With r²SCAN, we obtain for K2PbSnO4 [Pmn21] an electron effective mass me* along the a direction of 0.43 m_0, an electron effective mass along [010] of 1.1 m_0 and an electron mass parallel to the c-axis of 1.1 m_0. Calculations on C3H14AgClN6OS3 [P-1] with r2SCAN + SOC yield a bandgap (r2SCAN, SOC included) of 3.25 eV. With r2SCAN+rVV10, we obtain for RbSnS3 [P-1] an average Bader charge of Rb of 0.84 e, an average Bader charge of Sn of 1.63 e and an average Bader charge of S of -0.82 e. Calculations on CuGa8 [I4/mmm] with r²SCAN yield a reflectivity at 450 nm of 91 %, a reflectivity at 550 nm of 92 %, a reflectivity at 633 nm of 92 % and a reflectivity at 650 nm of 92 %. With r2SCAN+rVV10, we obtain for BiIrF8 [P21/m] an unsigned on-site spin magnetic moment (Ir, w/ SOC) of 0.78 Bohr magnetons. Calculations on ZrNiIr2 [P4/mmm] with r²SCAN yield an ε″ (interband, 3 eV) of 25 and an ε″ (interband, 5 eV) of 10. Calculations on PbTm2Se4 [Pnma] with HSE06 (remark: 4f levels left out) yield a calculated Eg of 2.63 eV. With r2SCAN+rVV10, we obtain for C6H18Si2Te [C2/c] a calculated SOC-corrected minimum direct gap of 4.43 eV.